According to DFT (r2SCAN), TlKI2 in R-3m has a volume of 44.4 Å³ per atom. According to hybrid DFT (HSE06), ReTiF8 in Cmmm has a formation energy of -2.77 eV per atom. According to DFT (r2SCAN), Lu2GeMoO8 in I-4 has a volume of 11.4 Å³ per atom. According to DFT (r2SCAN), WMoF6 in P21/c has a formation energy of -2.40 eV per atom. At the DFT (r2SCAN) level, AlPtLaSi2 in I4mm shows a density of 7.27 g/cm³, a cohesive energy of 5.39 eV/atom and a states at Fermi level of 0.34 per eV per atom. According to r²SCAN+U, Mn2FeO6As in P-1 has a magnetic moment of 0.50 μB per atom. At the hybrid DFT (HSE06) level, AlGaCdTe4 in I-4 shows a theoretical band gap of 1.99 eV. At the DFT (r2SCAN) level, europium trichloride in P63/m shows a bulk modulus of 34 GPa. At the DFT (r2SCAN) level, CoFe3B2 in Cmmm shows a formation energy of -0.23 eV per atom. At the HSEsol level, BeK2As2 in C2/c shows a formation energy of -0.40 eV per atom. At the DFT (PBE) level, Pd5Ca in P6/mmm shows a magnetic moment of 0.00 μB per atom. According to DFT (r2SCAN), KBPO4F in Cc has a formation energy of -2.67 eV per atom. At the DFT (PBE) level, Co3Fe2 in Pnma shows a formation energy of -0.02 eV per atom. According to DFT (r2SCAN), orthorhombic zinc germanium nitride in Pna21 has a magnetic moment of 0.00 μB per atom. According to DFT (r2SCAN), BiPbCsF6 in C2/m has a magnetic moment of 0.00 μB per atom. According to DFT (r2SCAN), MgSiAs2 in Pna21 has a magnetic moment of 0.00 μB per atom. At the DFT (r2SCAN) level, ThCo11 in I41/amd shows a magnetic moment of 1.49 μB per atom. At the r²SCAN+rVV10 level, CaC8O in Pmmm shows a density of 2.04 g/cm³, an energy above competing phases of 334 meV/atom, a cohesive energy of 7.00 eV/atom and a states at Fermi level of 0.08 per eV per atom. At the hybrid DFT (HSE06) level, AlSeCl in Pnma shows a theoretical band gap of 4.61 eV. At the DFT (r2SCAN) level, CoFe5P3 in Amm2 shows a largest atomic moment of 2.43 μB, a magnetisation of 1.01 T, a size of the spin polarisation at Fermi level of 45 % and a lead of parallel spins over the best other order of 43 meV per magnetic atom. According to DFT (r2SCAN), MnNbP in Pnma has a formation energy of -0.86 eV per atom. At the r²SCAN+rVV10 level, CsSbAs2O6 in P-3m1 shows a density of 4.14 g/cm³, an energy above competing phases of 44 meV/atom and a cohesive energy of 4.21 eV/atom. When MnBr2 (trigonal, P-3m1) is measured, the ordered moment is 5 μB (for Mn, 1.35 K). At the r²SCAN+U+rVV10 level, MnBr2 in Pnnm shows a largest atomic moment of 4.54 μB, a magnetisation of 0.00 T and a lead of parallel spins over the best other order of -28 meV per magnetic atom. At the DFT (r2SCAN) level, Be2Ni2Ca in I4/mmm shows a magnetic moment of 0.00 μB per atom.